Computed values

O₈PbSn₃ in Cmmm by DFT-r2SCAN -> cell volume per atom 12.6 Å³ per atom
InSc₂ in P6₃/mmc by PBE+rVV10L -> cell volume per atom 23.0 Å³ per atom
Li₁₂MoN₈Te in P4̄m2 by PET-OMat-S (machine-learned potential) -> cell volume per atom 10.1 Å³ per atom
HfO₇TiY₂ in Cm, biaxially strained by +1% in the (100) plane by DFT-PBEsol -> cell volume per atom 15.4 Å³ per atom